First-principles data

crystal & space group & system & functional & surface energy per unit area [J/m^2] \\
\hline
Ba1 F1 S1 & No. 12 & (100) surface plane, film thickness 11.7 Å & DFT (r2SCAN) & 0.7 \\
Ge2 S1 Te1 & No. 160 & (11-20) surface plane, film thickness 6.0 Å & MACE-MPA-0 (machine-learned potential) & 0.3 \\
As1 S1 Sc1 & No. 129 & (100) surface plane, film thickness 5.5 Å & PET-OMat-S (machine-learned potential) & 1.1 \\
Nb1 Ti8 & No. 139 & (001) surface plane, film thickness 6.0 Å & PET-MAD-S 1.6 (machine-learned potential) & 1.8 \\
Gd1 O3 Ti1 & No. 62 & (100) surface plane, film thickness 8.4 Å & MACE-MPA-0 (machine-learned potential) & 1.1 \\
Ag1 Au1 Cu1 Pd1 & No. 99 & (110) surface plane, film thickness 4.0 Å & DFT (r2SCAN) & 1.3 \\
Ba2 O4 Ta1 & No. 139 & (001) surface plane, film thickness 13.3 Å & SevenNet-0 (machine-learned potential) & 0.1 \\
Cl3 Mn1 Tl1 & No. 62 & (001) surface plane, film thickness 14.4 Å & r2SCAN+rVV10 & 0.3 \\